First-principles data

## CsGaTe3 (P21/c, No. 14)
r2SCAN+rVV10 results
calculated band gap: 1.49 eV

## Cs2MoO2F4 (I4/mmm)
r2SCAN+rVV10 results
calculated band gap: 2.04 eV

## Li4Mn3F12 (R-3, No. 148)
r2SCAN+U results
calculated band gap: 1.36 eV

## Rb2HgZnF6 (Fm-3m, No. 225)
an optimally tuned hybrid with spin-orbit coupling results
calculated band gap: 6.08 eV

## Tl2AgBSe4 (P-1, No. 2)
HSE06 results
calculated band gap: 0.66 eV

## BaSrPb (Pnma, No. 62)
HSE06 with spin-orbit coupling results
calculated band gap: 0.32 eV

## orthorhombic LuAlO3
an optimally tuned hybrid with spin-orbit coupling results
calculated band gap: 8.89 eV

## Mn3Cl8 (C2/m, No. 12)
r2SCAN+rVV10 results
calculated band gap: 0.00 eV